CeN5Si3 (space group #19), at 300 K | r2SCAN | cutoff frequency for 50% of the phonon heat transport in 100 nm grains 102 1/cm | cutoff frequency for 90% of the phonon heat transport in 100 nm grains 418 1/cm
GeSb (space group C2/m), at 300 K | r²SCAN+rVV10 | cutoff frequency for 50% of the phonon heat transport in 100 nm grains 50 1/cm | cutoff frequency for 90% of the phonon heat transport in 100 nm grains 83 1/cm